Calculations on an adlayer of atomic C on Ru(10-15) (1.35 nm² cell) with r²SCAN+rVV10//rev-vdW-DF2 (remark: lies above a mixture of thinner and denser layers in rev-vdW-DF2) yield a mean formation energy per adsorbate (5.9 per nm², against CH4(g) and H2(g)) of 1.40 eV.
Calculations on NH adsorbed on Mo(111) (1.2 nm² cell) with r²SCAN+rVV10//rev-vdW-DF2 (remark: the surface itself rearranges; at best metastable in rev-vdW-DF2) yield a mean formation energy per adsorbate (15.0 per nm², against NH3(g) and H2(g)) of -0.43 eV.
Calculations on an adlayer of CH2CHCH2 on Si-terminated PtSi(011) (axes b < a < c) (1.58 nm² cell) with rev-vdW-DF2 (remark: not checked against measurements) yield a mean formation energy per adsorbate (0.6 per nm², against CH4(g) and H2(g)) of 1.71 eV, a mean formation energy per adsorbate (1.9 per nm², against CH4(g) and H2(g)) of 1.74 eV, a mean formation energy per adsorbate (2.5 per nm², against CH4(g) and H2(g)) of 1.76 eV, a mean formation energy per adsorbate (3.2 per nm², against CH4(g) and H2(g)) of 1.90 eV, a mean formation energy per adsorbate (3.8 per nm², against CH4(g) and H2(g)) of 1.98 eV and a mean formation energy per adsorbate (5.1 per nm², against CH4(g) and H2(g)) of 2.11 eV.
With RPBE//rev-vdW-DF2, we obtain for CH3C adsorbed on Co(0001) (0.85 nm² cell) (remark: not checked against measurements; a forced packing, past saturation) a mean formation energy per adsorbate (11.8 per nm², against CH4(g) and H2(g)) of 3.15 eV and a mean formation energy per adsorbate (12.9 per nm², against CH4(g) and H2(g)) of 3.73 eV.
With r²SCAN+rVV10//rev-vdW-DF2, we obtain for N(CH3)2 overlayer on tetragonal MoSi2(112) with Si termination (1.24 nm² cell) (remark: not checked against measurements; the surface itself rearranges; a forced packing, past saturation) a mean formation energy per adsorbate (7.3 per nm², against CH4(g), NH3(g) and H2(g)) of 2.08 eV.
With optB88-vdW//rev-vdW-DF2, we obtain for CH3O adsorbed on Cu(111) (0.9 nm² cell) (remark: the surface itself rearranges; at best metastable in rev-vdW-DF2; a forced packing, past saturation) a mean formation energy per adsorbate (11.1 per nm², against CH4(g), H2O(g) and H2(g)) of 1.48 eV.
Calculations on an adlayer of atomic F on Co/Si-terminated CoSi2(110) (1.21 nm² cell) with RPBE//rev-vdW-DF2 (remark: not checked against measurements; lies above a mixture of thinner and denser layers in rev-vdW-DF2) yield a mean formation energy per adsorbate (4.9 per nm², against F2(g)) of -3.48 eV.
Calculations on an adlayer of (CH3)3CN on Si-terminated tetragonal WSi2(112) (1.66 nm² cell) with RPBE//rev-vdW-DF2 (remark: not checked against measurements) yield a mean formation energy per adsorbate (0.6 per nm², against CH4(g), NH3(g) and H2(g)) of 3.63 eV, a mean formation energy per adsorbate (1.2 per nm², against CH4(g), NH3(g) and H2(g)) of 3.67 eV, a mean formation energy per adsorbate (1.8 per nm², against CH4(g), NH3(g) and H2(g)) of 3.77 eV, a mean formation energy per adsorbate (2.4 per nm², against CH4(g), NH3(g) and H2(g)) of 3.83 eV and a mean formation energy per adsorbate (4.2 per nm², against CH4(g), NH3(g) and H2(g)) of 4.84 eV.